- bare TiN(100) surface, reaction RuO4 → RuO3* + O* at a full inhibitor layer of butylamine (bound by BuNH2 → C4H10N* + ½ H2; 5.6 per nm²), 1.78 nm² surface unit cell: r2SCAN+rVV10 (remark: an unconfirmed saddle; other bonds change too; the inhibitors move aside, over an unknown barrier) atoms-in-molecules (AIM) charge of the reacting Ti atom at the transition state 2.13 e, atoms-in-molecules (AIM) charge of the reacting Ru atom at the transition state 1.61 e, atoms-in-molecules (AIM) charge of the reacting O atom at the transition state -1.10 e